First-principles data

Calculations on the gas-phase reaction SiMe3(SH) → SiMe3 + SH with PBE0-D3(BJ) yield an interatomic distance from silicon to the sulfur atom of the leaving ligand in the reactant of 2.159 Å, a summed Wiberg-Mayer bond order to the departing ligand of 0.93, a relaxed force constant of the cleaved bond, before cleavage of 221 N/m, a net Bader charge on the leaving group in the reactant of -0.72 e and an electronic dissociation energy to frozen fragments of 396 kJ/mol.

With PBE0-D3(BJ), we obtain for the gas-phase reaction SiMe3(StBu) → SiMe3 + StBu an interatomic distance from silicon to the sulfur atom of the leaving ligand in the reactant of 2.149 Å, a summed Wiberg-Mayer bond order to the departing ligand of 0.95, a relaxed force constant of the cleaved bond, before cleavage of 223 N/m, a net Bader charge on the leaving group in the reactant of -0.71 e and an electronic dissociation energy to frozen fragments of 374 kJ/mol.